Calculated properties

crystal  symmetry  system  functional  ΔH_f [eV/atom]
Ti3V3N  Fd-3m  -  DFT-r2SCAN  -0.55
Ba24RuV7O40  I-4m2  -  r²SCAN+U  -2.86
Y6Bi17RhO36  P1  spin-unpolarized  DFT-r2SCAN  -1.84
ordered CdTe0.25S0.75  Pmn21  -  r²SCAN+rVV10  -0.70